Task: estimate the r2SCAN+rVV10 result for a neutral missing Se atom (V$_\text{Se}$) in tantalum triselenide (TaSe$_{3}$) [P2$_{1}$/m] (Wyckoff position 2e at (0.74, 0.25, 0.61), Se-rich limit).
Answer: formation energy before geometry optimization 2.11 eV and change in net magnetisation 0.0 Bohr magnetons

Q: What does r2SCAN+rVV10 give for a neutral missing Cd atom (V$_\text{Cd}$) in ordered Hg$_{0.5}$Cd$_{0.5}$Te [P$\bar{4}$m2] (Cd-rich regime)?
A: The formation energy before geometry optimization is 2.77 eV and the change in net magnetisation is 0.0 Bohr magnetons.

Q: What does r2SCAN meta-GGA give for a neutral Cr vacancy in CrCoP [Pnma] (Cr-rich)?
A: The formation energy before geometry optimization is 0.86 eV and the change in net magnetisation is -3.2 Bohr magnetons.

Q: What does r2SCAN meta-GGA give for a neutral missing Ca atom (V$_\text{Ca}$) in Ca2 Ge2 Sn1 [P4/mbm] (Ca-rich regime)?
A: The formation energy before geometry optimization is 3.25 eV.